formula & symmetry & functional & bulk modulus [GPa] \\
\hline
rhombohedral Ti$_{4}$C$_{3}$ & R$\bar{3}$m & SevenNet-l3i5 (machine-learned potential) & 183 \\
Rb2KAg3Sb2 & R-3m & DFT-PBEsol & 20 \\